At the DFT-PBEsol level, Ru4Pt (space group P63/mmc) shows a B_0 of 332 GPa. At the DFT-PBEsol level, Ba3Ag4Sn2 (space group C2/m) shows a B_0 of 38 GPa. According to SevenNet-0 (machine-learned potential), ordered PbSe0.25Te0.5S0.25 (space group Cmmm) has a B_0 of 37 GPa. According to DFT-r2SCAN, Pd5PtGe3 (space group Amm2) has a B_0 of 174 GPa. At the MACE-MPA-0 (machine-learned potential) level, Zr2TiSnO8 (space group C222) shows a B_0 of 151 GPa. According to DFT-PBEsol, Nb4InC2P (space group P-6m2) has a B_0 of 194 GPa. At the PET-OMat-S (machine-learned potential) level, ordered Sc4FeIn1.5Ga1.5 (space group I4/mmm) shows a B_0 of 79 GPa. At the PET-OMat-S (machine-learned potential) level, Pd4Au2Cu5 (space group C2/m) shows a B_0 of 149 GPa. According to PET-MAD-S 1.6 (machine-learned potential), PtBiS (space group P213) has a B_0 of 95 GPa. At the DFT-PBEsol level, InGa5BAs7 (space group R3m) shows a B_0 of 71 GPa. According to MACE-MPA-0 (machine-learned potential), CuAl5 (space group Pmmm) has a B_0 of 85 GPa. At the DFT-r2SCAN level, BaSrCuSi2O7 (space group P21) shows a B_0 of 94 GPa. According to PET-OMAD-S (machine-learned potential), Ti5ZnSb2 (space group I4/mcm) has a B_0 of 118 GPa. At the MACE-MPA-0 (machine-learned potential) level, ScTiCo2 (space group Fm-3m) shows a B_0 of 150 GPa. According to DFT-PBEsol, Au7In6Sb2 (space group P-3m1) has a B_0 of 81 GPa. According to DFT-PBEsol, Co3Pt4Ni (space group I4/mmm) has a B_0 of 252 GPa.